formula  case  theory  remark  Zr 3d5/2 chemical shift referenced to the substrate's own Zr 3d5/2 line [eV]  initial-state component of the Zr 3d5/2 binding energy shift with respect to the substrate line [eV]  final-state (screening) contribution to the Zr 3d5/2 binding energy shift from the substrate line [eV]
bare monoclinic ZrO2(-111)  surface Zr atom (bonded to 7 O, and to S of the adsorbate; 1.5 Å below the adsorbate-free surface's top heavy atom) beside reacted MeSH (split into CH3S (on Zr) and H (on O)), coverage 0.75 per nm²  r2SCAN ΔSCF on r2SCAN+rVV10 geometries  its lab check passed, but had no case like this; other products may be lower; less sure for a transition metal in a compound  0.03  0.07  -0.04